Computed values

Formula, Symmetry, System, Method, Remark, Result
YOBr, P4/nmm, temperature: 300, Boltzmann equation in the hybrid HSE06+D3, relaxed again to a c axis 8% shorter than its try's, "HSE06-BTE ⟨κl⟩ at 300 K 6.08 W/mK; κL along the lowest-κL direction (HSE06, 300 K) 1.43 W/mK; κL,max/κL,min (HSE06, 300 K) 5.9; mean phonon Γ/ω (HSE06, 300 K) 1.6 %; HSE06 BTE fraction of phonon thermal conductivity arising from intermode tunneling at 300 K 1.89 %"
orthorhombic lead metaniobate, "Pbcn, #60", temperature: 300, Boltzmann equation in the hybrid HSE06, -, "HSE06-BTE ⟨κl⟩ at 300 K 1.60 W/mK; smallest principal value of the HSE06 BTE lattice thermal conductivity tensor at 300 K 1.22 W/mK; max/min LTC anisotropy at 300 K (DFT-HSE06 + BTE) 1.84; mean phonon Γ/ω (HSE06, 300 K) 3.9 %; HSE06 BTE fraction of phonon thermal conductivity arising from intermode tunneling at 300 K 33.11 %"
cubic LaPtSb, "F-43m, #216", temperature: 300, Boltzmann equation in the hybrid HSE06, -, "HSE06-BTE ⟨κl⟩ at 300 K 1.23 W/mK; smallest principal value of the HSE06 BTE lattice thermal conductivity tensor at 300 K 1.23 W/mK; max/min LTC anisotropy at 300 K (DFT-HSE06 + BTE) 1.00; mean phonon Γ/ω (HSE06, 300 K) 6.1 %; HSE06 BTE fraction of phonon thermal conductivity arising from intermode tunneling at 300 K 7.99 %"
ZnGa2SnN4, I-4, temperature: 300, Boltzmann equation in the hybrid HSE06, -, HSE06-BTE ⟨κl⟩ at 300 K 64.56 W/mK; smallest principal value of the HSE06 BTE lattice thermal conductivity tensor at 300 K 64.15 W/mK; max/min LTC anisotropy at 300 K (DFT-HSE06 + BTE) 1.02; mean ratio of phonon linewidth to phonon frequency at 300 K from the Boltzmann equation with HSE06 force constants 0.32 %; HSE06 BTE fraction of phonon thermal conductivity arising from intermode tunneling at 300 K 0.13 %